Calculated properties

r2SCAN+U gives CuFeO7V2 (space group C2) a C46 of 5.4 GPa. r2SCAN predicts that Li2NpMo2O10 (space group P-1) has a net magnetization of 0.052 T. r2SCAN predicts that GaHfTi2 (space group P4/mmm) has a NN Hf–Ti separation of 2.91 Å and a NN Ti–Ga separation of 2.91 Å. r2SCAN gives Sn13Y5 (space group Immm) an average net Bader charge per Y atom of 1.54 e and an average net Bader charge per Sn atom of -0.59 e. r2SCAN+rVV10 predicts that Ni5RhSe12 (space group C2/m) has a NN Ni–Se separation of 2.37 Å and a NN Rh–Se separation of 2.47 Å. r2SCAN gives Nb3WS6 (space group P6322) a niobium 4d occupation number per atom of 4.2, a centroid of the occupied Nb 4d PDOS (EF = 0) of -3.71 eV, a tungsten 5d occupation number per atom of 5.0, a centroid of the occupied W 5d PDOS (EF = 0) of -3.32 eV, a sulfur 3p occupation number per atom of 4.4 and a centroid of the occupied S 3p PDOS (EF = 0) of -4.88 eV. r2SCAN gives FrVN2 (space group Fd-3m) an average net Bader charge per Fr atom of 0.80 e, an average net Bader charge per V atom of 1.96 e and an average net Bader charge per N atom of -1.38 e. r2SCAN gives CaF9Pb2Rb3 (space group P-3m1) a mn* parallel to the (001) plane of 1.4 m0 and an electron m* (∥ c) of 1.4 m0. r2SCAN predicts that BaIn4F12 (space group Im-3m) has a F quadrupolar asymmetry parameter ηQ of 0.21. r2SCAN gives AsRh6Zn5 (space group Immm) a Drude plasma energy ħΩ_p of 5.04 eV, an rms band velocity at the Fermi level of 6.67 ×10⁵ m/s, a bulk resistivity × electron mean free path of 13.6 ×10⁻¹⁶ Ω m², a smallest intraband plasma frequency of 4.69 eV, a ħω_p (max) of 5.29 eV and a product of bulk resistivity and mean free path (ρ0λ) along the optimal axis of 12.8 ×10⁻¹⁶ Ω m². HSE06 gives Ca3Na2PaS6 (space group C2/m) a calculated direct band gap of 2.19 eV. r2SCAN predicts that Cu2Mg6Pt (space group Immm) has a mean atoms-in-molecules (AIM) basin volume for Mg of 7.5 Å³, a mean atoms-in-molecules (AIM) basin volume for Pt of 48.4 Å³ and a mean atoms-in-molecules (AIM) basin volume for Cu of 33.0 Å³. r2SCAN+rVV10 gives Rb3Te2Tl (space group Ibam) a VB1–VB2 splitting of 0.30 eV. r2SCAN+rVV10 predicts that I2O2Pb3 (space group Pnma) has a K/G of 2.35, a vl of 2.26 km s⁻¹, a speed of sound (transverse waves) of 1.18 km s⁻¹, a mean sound speed of 1.32 km s⁻¹, a Debye temp. of 128 K and a glass limit of κ_lat of 0.28 W m-1 K-1. r2SCAN+U gives Ba2FeO6Sn (space group P4/mmm) an E_f of -2.3 eV per atom. r2SCAN gives 119Sn Mössbauer spectroscopy of Rh2SnV (space group I4/mmm) a Sn Mössbauer shift δ (w.r.t. CaSnO3 or SnO2) of 1.36 mm/s, a Sn Mössbauer ΔEQ of 0.06 mm/s, a Sn-site Vzz of -0.70 ×10²¹ V/m² and a Sn quadrupolar asymmetry parameter ηQ of 0.00.